Calculated properties

r2SCAN run on CdZn5Se4Te2 [Cm], Hg replacing Zn (site 5 of 5), 1 in every 15 substituted finished: substitution energy = 1.13 eV
r2SCAN run on Pt2CuAl [P4/mmm] finished: density of states within about 0.4 eV of the Fermi level = 0.204 states/eV per atom
r2SCANh run on Tl2MnSnTe4 [I-42m] (remark: not the ground state) finished: calculated widest gap near the Fermi level = 1.167 eV, calculated gap between filled and empty levels = 1.167 eV, largest spin moment on one atom = 4.609 μB
PBEsol run on SrRhGa3 [I4mm] finished: formation energy = -0.55 eV per atom